bare (110)-oriented tungsten surface, surface W atom (bonded to 10 W, and to O of the adsorbate; 0.2 Å above the adsorbate-free surface's top heavy atom; one of 3 alike) beside intact adsorbed Hf(OMe)4, adsorption density 0.88 nm⁻²; RPBE ΔSCF on r²SCAN+rVV10 geometries (remark: its lab check passed, but had no case like this); BE(W 4f7/2) relative to the Fermi edge with single-line experimental calibration: 31.52 eV; W 4f7/2 core-level shift with respect to the substrate line: 0.12 eV